Calculated properties

Ga7S10 (R32), electrons by HSE06 with spin–orbit coupling => thermoelectric power at 600 K and a carrier density of 1e+18 cm⁻³ -668 μV/K, thermoelectric power at 600 K and a carrier density of 1e+19 cm⁻³ -469 μV/K, thermoelectric power at 600 K and a carrier density of 1e+20 cm⁻³ -273 μV/K, thermoelectric power at 600 K and a carrier density of 1e+21 cm⁻³ -89 μV/K
Ruddlesden-Popper Sr2TiO4 (I4/mmm), holes by HSE06 with spin–orbit coupling => thermoelectric power at 600 K and a carrier density of 1e+18 cm⁻³ 774 μV/K, thermoelectric power at 600 K and a carrier density of 1e+19 cm⁻³ 576 μV/K, thermoelectric power at 600 K and a carrier density of 1e+20 cm⁻³ 380 μV/K, thermoelectric power at 600 K and a carrier density of 1e+21 cm⁻³ 200 μV/K
As2Be2Mg (P-3m1), p-type conduction by HSE06 with spin–orbit coupling => thermoelectric power at 600 K and a carrier density of 1e+18 cm⁻³ 504 μV/K, thermoelectric power at 600 K and a carrier density of 1e+19 cm⁻³ 312 μV/K, thermoelectric power at 600 K and a carrier density of 1e+20 cm⁻³ 158 μV/K, thermoelectric power at 600 K and a carrier density of 1e+21 cm⁻³ 62 μV/K
Ba(OH)2·H2O (Pmc21), negative charge carriers (e⁻) by HSE06 with spin–orbit coupling => thermoelectric power at 600 K and a carrier density of 1e+18 cm⁻³ -495 μV/K, thermoelectric power at 600 K and a carrier density of 1e+19 cm⁻³ -300 μV/K, thermoelectric power at 600 K and a carrier density of 1e+20 cm⁻³ -126 μV/K